At the MACE-MPA-0 (machine-learned potential) level, hexagonal TiV2AlC2 (P63/mmc, #194) shows a G_VRH of 134.5 GPa, a Young's modulus E in the Hill approximation of 332.9 GPa, a C11 of 389.3 GPa, a C12 of 112.7 GPa, a C13 of 137.9 GPa and a C33 of 345.2 GPa. According to SevenNet-l3i5 (machine-learned potential), cubic CrGa12 (Im-3, #204) has a G_VRH of 9.50 GPa, a Young's modulus E in the Hill approximation of 27.00 GPa, a C11 of 65.55 GPa, a C12 of 52.82 GPa, a C44 of 12.42 GPa and a Poisson's ratio (Voigt–Reuss–Hill average) of 0.421. According to MACE-MPA-0 (machine-learned potential), rhombohedral InAl3Sb2As2 (R3m, #160) has a G_VRH of 23.17 GPa, a Young's modulus E in the Hill approximation of 60.52 GPa, a C11 of 85.47 GPa, a C12 of 34.23 GPa, a C13 of 32.36 GPa and a C33 of 100.5 GPa. According to r²SCAN, monoclinic CuAgSbO3 (Pc, #7) has a G_VRH of 23.54 GPa, a Young's modulus E in the Hill approximation of 64.43 GPa, a Poisson's ratio (Voigt–Reuss–Hill average) of 0.368, a v_L (polycrystal) of 4.014 km/s and a v_t (polycrystal) of 1.832 km/s. At the Stillinger-Weber (force field) level, trigonal Hg6SSeTe4 (P3m1, #156) shows a G_VRH of 15.93 GPa, a Young's modulus E in the Hill approximation of 42.95 GPa, a C11 of 69.69 GPa, a C12 of 37.90 GPa, a C13 of 33.89 GPa and a C33 of 73.03 GPa. According to SevenNet-0 (machine-learned potential), Au5Co (Cmmm) has a G_VRH of 12.22 GPa, a Young's modulus E in the Hill approximation of 35.65 GPa, a Poisson's ratio (Voigt–Reuss–Hill average) of 0.458, a v_L (polycrystal) of 3.070 km/s, a v_t (polycrystal) of 0.853 km/s and a θ_D^el of 112.2 K. According to SevenNet-0 (machine-learned potential), trigonal RuCoCu2Al6 (P3m1, #156) has a G_VRH of 35.55 GPa, a Young's modulus E in the Hill approximation of 97.14 GPa, a C11 of 159.5 GPa, a C12 of 99.75 GPa, a C13 of 89.69 GPa and a C33 of 217.7 GPa. At the PET-OMat-S (machine-learned potential) level, La4PtCu2Pd (Pmm2) shows a G_VRH of 13.04 GPa, a Young's modulus E in the Hill approximation of 36.44 GPa, a Poisson's ratio (Voigt–Reuss–Hill average) of 0.397, a v_L (polycrystal) of 3.088 km/s, a v_t (polycrystal) of 1.278 km/s and a θ_D^el of 146.1 K. According to DFT-LDA, Sn2TiSSe5 (P3m1) has a G_VRH of 21.08 GPa, a Young's modulus E in the Hill approximation of 53.27 GPa, a C11 of 121.0 GPa, a C12 of 32.05 GPa, a C13 of 17.44 GPa and a C33 of 32.78 GPa. According to MACE-MPA-0 (machine-learned potential), tetragonal CaCoNiGe2 (P42/mmc, #131) has a G_VRH of 44.34 GPa, a Young's modulus E in the Hill approximation of 114.4 GPa, a C11 of 150.3 GPa, a C12 of 37.51 GPa, a C13 of 75.62 GPa and a C33 of 146.2 GPa. At the PET-OMAD-S+D3(BJ) (machine-learned potential) level, tetragonal LiInGeS4 (I-4, #82) shows a G_VRH of 14.74 GPa, a Young's modulus E in the Hill approximation of 38.47 GPa, a C11 of 47.72 GPa, a C12 of 16.32 GPa, a C13 of 32.25 GPa and a C33 of 45.86 GPa. According to rVV10, monoclinic chromous bromide (C2/m, #12) has a G_VRH of 9.98 GPa, a Young's modulus E in the Hill approximation of 25.91 GPa, a largest on-site spin moment of 3.601 Bohr magnetons and a Poisson's ratio (Voigt–Reuss–Hill average) of 0.298. According to PET-OMat-S (machine-learned potential), rhombohedral Au2AlGaO4 (R-3m, #166) has a G_VRH of 63.88 GPa, a Young's modulus E in the Hill approximation of 168.5 GPa, a C11 of 247.9 GPa, a C12 of 86.88 GPa, a C13 of 86.03 GPa and a C33 of 416.9 GPa. According to EAM (force field), tetragonal CoPd7 (I4/mmm, #139) has a G_VRH of 55.46 GPa, a Young's modulus E in the Hill approximation of 152.3 GPa, a C11 of 243.5 GPa, a C12 of 180.1 GPa, a C13 of 178.4 GPa and a C33 of 241.9 GPa. At the MACE-MPA-0 (machine-learned potential) level, Hf8Ta (I4/mmm) shows a G_VRH of 22.57 GPa, a Young's modulus E in the Hill approximation of 63.73 GPa, a C11 of 166.5 GPa, a C12 of 78.44 GPa, a C13 of 115.2 GPa and a C33 of 131.6 GPa. At the PET-MAD-S 1.6 (machine-learned potential) level, trigonal Nb10Ga7 (P-31m, #162) shows a G_VRH of 78.13 GPa, a Young's modulus E in the Hill approximation of 199.1 GPa, a C11 of 276.5 GPa, a C12 of 103.0 GPa, a C13 of 75.62 GPa and a C33 of 262.2 GPa. At the r²SCAN level, rhombohedral CdAlSbTe (R3m, #160) shows a G_VRH of 22.44 GPa, a Young's modulus E in the Hill approximation of 58.18 GPa, a C11 of 80.25 GPa, a C12 of 31.16 GPa and a C13 of 28.30 GPa. According to MACE-MPA-0 (machine-learned potential), triclinic HfTiZr2O2 (P1, #1) has a G_VRH of 73.08 GPa, a Young's modulus E in the Hill approximation of 193.0 GPa, a Γ-point frequency of the computational cell's topmost phonon branch of 387.8 cm^-1, a ΔE relative to the Pm ordered structure (46% unlike pairs) of 2.557 meV atom⁻¹, a Poisson's ratio (Voigt–Reuss–Hill average) of 0.321 and a v_L (polycrystal) of 5.835 km/s. According to PET-OMat-S (machine-learned potential), SrCa3Cu4 (P3m1) has a G_VRH of 14.32 GPa, a Young's modulus E in the Hill approximation of 37.10 GPa, a C11 of 61.33 GPa, a C12 of 30.98 GPa, a C13 of 15.52 GPa and a C33 of 38.40 GPa. At the MACE-MPA-0 (machine-learned potential) level, monoclinic CuCd2InS4 (Cm, #8) shows a G_VRH of 18.04 GPa, a Young's modulus E in the Hill approximation of 48.52 GPa, a Poisson's ratio (Voigt–Reuss–Hill average) of 0.345, a v_L (polycrystal) of 4.077 km/s, a v_t (polycrystal) of 1.983 km/s and a θ_D^el of 229.8 K. According to PET-OMat-S (machine-learned potential), monoclinic Ca3Al2P4 (C2/c, #15) has a G_VRH of 34.63 GPa, a Young's modulus E in the Hill approximation of 86.38 GPa, a Poisson's ratio (Voigt–Reuss–Hill average) of 0.247, a v_L (polycrystal) of 6.491 km/s, a v_t (polycrystal) of 3.761 km/s and a θ_D^el of 440.4 K. At the PET-OMat-S (machine-learned potential) level, rhombohedral Co4MnVS8 (R3m, #160) shows a G_VRH of 46.41 GPa, a Young's modulus E in the Hill approximation of 119.6 GPa, a C11 of 162.2 GPa, a C12 of 64.60 GPa, a C13 of 57.93 GPa and a C33 of 163.4 GPa. At the PET-OMat-S (machine-learned potential) level, orthorhombic ZrPdSi (Pnma, #62) shows a G_VRH of 81.56 GPa, a Young's modulus E in the Hill approximation of 208.3 GPa, a Poisson's ratio (Voigt–Reuss–Hill average) of 0.277, a v_L (polycrystal) of 5.925 km/s, a v_t (polycrystal) of 3.292 km/s and a θ_D^el of 427.9 K. According to CHGNet 0.3.0 (machine-learned potential), orthorhombic NiVO4 (Imma, #74) has a G_VRH of 34.97 GPa, a Young's modulus E in the Hill approximation of 91.78 GPa, a Poisson's ratio (Voigt–Reuss–Hill average) of 0.312, a v_L (polycrystal) of 5.247 km/s, a v_t (polycrystal) of 2.741 km/s and a θ_D^el of 419.3 K.